Q: What does PBEsol on r2SCAN geometries give for Rh in solid solution in hexagonal WC in P-6m2 (rich limits from the elemental reference phases or the onset of spontaneous vacancy formation, neglecting secondary compound phases) (remark: the same calculation in r2SCAN missed its lab check; this route is in doubt)?
A: The equilibrium activation energy Q for diffusion via C vacancies in the W-rich limit, measured from its lowest-energy site is 9.61 eV and the C-rich equilibrium activation enthalpy of diffusion via V_C, with its most stable site as the zero of energy is 11.08 eV.